Calculated properties

With r²SCAN, we obtain for CuSnIrS4 (space group Imma) (at 600 K) a frequency below which heat is carried (50%) of 44 cm-1 and a frequency below which heat is carried (90%) of 121 cm-1.